Mn [Cmcm, #63] was studied in r2SCAN, where its C_abs/V of a small sphere in water (400–700 nm) equals 18 μm²/μm³ and its C_abs/V of a small sphere in water (700–1350 nm) equals 8.9 μm²/μm³.
Recoil-free γ-ray resonance absorption by gadolinium-155 in Gd2H2I3Br [P3m1, #156] was studied in r²SCAN+rVV10, where its average isomer shift relative to the SmPd3 source equals 0.63 mm/s.
K4CuV5O15Cl [P4, #75] was studied in r2SCAN, where its effective mass of conduction electrons within the a–b plane equals 14 m_0.
Within r²SCAN+rVV10, La7RuCl12 [R-3] is found to have a magnetic moment of 0.00 μ_B/atom.
La6As4P [Cmcm] was studied in r²SCAN+rVV10, where its minimum La–As interatomic distance equals 2.95 Å and its minimum La–P interatomic distance equals 3.00 Å.
Within r2SCAN, CaSc3S4 [Cmmm, #65] is found to have an absorptive part of the interband relative permittivity at 0.5 eV of 36, an absorptive part of the interband relative permittivity at 0.75 eV of 9.7, an absorptive part of the interband relative permittivity at 1 eV of 3.8, an absorptive part of the interband relative permittivity at 1.25 eV of 2.4, an absorptive part of the interband relative permittivity at 1.5 eV of 1.8 and an absorptive part of the interband relative permittivity at 2 eV of 1.4.
Within r2SCAN, PbSe2O5 [P21/c, #14] is found to have a V_zz(Pb) of -10.1 ×10²¹ V/m² and a η_Q(Pb) of 0.45.
CsNdZnTe3 [Cmcm] was studied in r²SCAN+rVV10 shifted to the HSE06 gap, where its RI (long-wavelength limit) equals 2.54, its high-frequency relative permittivity equals 6.47, its refractive index at a wavelength of 589 nm equals 2.90, its birefringence in the long-wavelength limit equals 0.174, its birefringence at a wavelength of 589 nm equals 0.427 and its E_onset (direct absorption, α = 1/μm) equals 2.17 eV.
Within r2SCAN, Co3Ni2Rh [Fddd] is found to have a saturation magnetization of 1.38 T and a spin polarization of the density of states at the Fermi level of -64 %.
Within r²SCAN shifted to the HSE06 gap, SrPbCdO2Cl2 [Cm, #8] is found to have a RI (long-wavelength limit) of 1.97, a high-frequency relative permittivity of 3.87, a refractive index at a wavelength of 589 nm of 2.02, a birefringence in the long-wavelength limit of 0.039, a birefringence at a wavelength of 589 nm of 0.041 and an Abbe no. of 24.
Within r²SCAN+rVV10, C18H38N4O8 [P-1, #2] is found to have a DOS effective mass m_d* of the conduction band of 4.7 m_0, an effective density of states in the conduction band at 300 K of 2.6e+20 cm⁻³, an E_CB2 − E_CB1 of 0.02 eV, a hole effective mass m_h* of 9.0 m_0, a DOS effective mass m*_DOS (holes) of 12 m_0 and a 300 K effective density of valence-band states N_V of 1e+21 cm⁻³.
Ce2Mn2C3 [C2/m] was studied in r2SCAN, where its occupation n_5d per Ce atom equals 2.3, its occupation n_4f per Ce atom equals 1.0, its E_F-referenced center of mass of the occupied Ce 4f partial DOS equals -0.85 eV, its occupation n_3d per Mn atom equals 5.7, its E_F-referenced center of mass of the occupied Mn 3d partial DOS equals -2.75 eV and its occupation n_2p per C atom equals 3.1.
Within r2SCAN, YSc6Mg [P-6m2, #187] is found to have a reflectance dip wavelength of 630 nm and a reflectance at the dip of 53 %.
C10H10F2O6 [P-1, #2] was studied in HSE06, where its calculated minimum direct energy gap equals 6.15 eV and its calculated E_gap with SO coupling equals 6.09 eV.
Within r2SCAN, Hf3Ni7Si4 [C2/m, #12] is found to have a C44 of 127 GPa, a C55 of 82.9 GPa, a C66 of 116 GPa, a C15 of -22.8 GPa, a C25 of 2.3 GPa and a C35 of 8.7 GPa.
K2Pd3S4 [Fddd, #70] was studied in r2SCAN, where its valence-band separation E_v1 − E_v2 equals 0.00 eV.
Within r2SCAN, CaAu10Al2 [Fmmm, #69] is found to have a formation energy per atom of -0.36 eV per atom.
Within r2SCAN, SrLaPd10 [Pmmm, #47] is found to have an absorptive part of the interband relative permittivity at 3 eV of 12 and an absorptive part of the interband relative permittivity at 5 eV of 5.7.
Within r2SCAN, Ti3Ru2Pt [P4/mmm, #123] is found to have a DOS at E_F with SOC of 0.79 per eV per atom and a spin-orbit-corrected cohesive energy E_coh of 6.04 eV per atom.
HfPdAu6 [C2/m, #12] was studied in r2SCAN, where its formation energy per atom equals -0.29 eV per atom.
Within r²SCAN+rVV10, La5PtSb2 [Pbam, #55] is found to have a minimum La–Pt interatomic distance of 2.89 Å and a minimum La–Sb interatomic distance of 3.31 Å.
Ni3FeSn2(PO4)6 [R3] was studied in r²SCAN+U, where its Ni-3d N(E_F) per eV per Ni atom equals 0.76, its Fe-3d N(E_F) per eV per Fe atom equals 0.028, its Sn-5s N(E_F) per eV per Sn atom equals 0.003, its Sn-5p N(E_F) per eV per Sn atom equals 0.005, its P-3p N(E_F) per eV per P atom equals 0.008 and its O-2p N(E_F) per eV per O atom equals 0.27.
Within r2SCAN, K2Ir(IO3)6 [R-3] is found to have an average volume per atom of 15.4 Å3/atom.
ScCrTeO6 [P-31c, #163] was studied in r²SCAN+U, where its largest magnetic moment from the spin density integrated over an atomic sphere equals 2.42 μ_B.
RbK3(O2)3 [R-3c] was studied in r2SCAN, where its calculated full band gap of the gapped spin channel equals 3.59 eV.
Within r²SCAN+rVV10, KSbS2 [P2/c, #13] is found to have an average volume per atom of 28.4 Å3/atom.
Ti2NbRu3 [P4/mmm, #123] was studied in r2SCAN, where its Drude plasma energy ħΩ_p equals 3.95 eV, its √⟨v_F²⟩ equals 4.34 ×10⁵ m/s, its ρ_0λ product equals 15.6 ×10⁻¹⁶ Ω m², its minimum plasma energy ħω_p equals 2.67 eV, its highest plasma frequency ω_p in any direction equals 4.45 eV and its ρλ product along the best axis equals 12.7 ×10⁻¹⁶ Ω m².
Within r2SCAN, Ca3Pt4Zn4 [Immm, #71] is found to have an average volume per atom of 19.0 Å3/atom.
MgZr2Ag [P4mm] was studied in r2SCAN, where its V_zz(Mg) equals -0.27 ×10²¹ V/m², its η_Q(Mg) equals 0.00, its size of the Mg NMR quadrupolar coupling C_Q equals 1.30 MHz, its highest pure quadrupole resonance frequency of magnesium equals 0.390 MHz, its V_zz(Ag) equals -1.52 ×10²¹ V/m² and its η_Q(Ag) equals 0.00.
Zr3Sn2S8 [C2/m, #12] was studied in r²SCAN+rVV10, where its DOS effective mass m_d* of the conduction band equals 0.70 m_0, its effective density of states in the conduction band at 300 K equals 1.5e+19 cm⁻³, its E_CB2 − E_CB1 equals 0.38 eV, its hole effective mass m_h* equals 0.55 m_0, its DOS effective mass m*_DOS (holes) equals 1.0 m_0 and its 300 K effective density of valence-band states N_V equals 2.6e+19 cm⁻³.
Within r2SCAN, Pd5PtAs [P4/mmm] is found to have a C11 of 228 GPa, a C12 of 168 GPa, a C13 of 149 GPa, a C33 of 240 GPa, a C44 of 59.7 GPa and a C66 of 80.8 GPa.
Within r²SCAN+rVV10, Bi2Se2S [R3m, #160] is found to have a valence-band separation E_v1 − E_v2 of 0.47 eV.